Calculated properties

Formula	Method	O adsorption energy at 1/4 ML [eV]	Change in work function at 1/4 ML [eV]	Energy of swapping the top two layers under oxygen [eV/atom]
chemisorbed oxygen on Cu(111) with +6.5% lattice strain	the mean of r²SCAN and BEEF-vdW	-1.87	0.96	0.00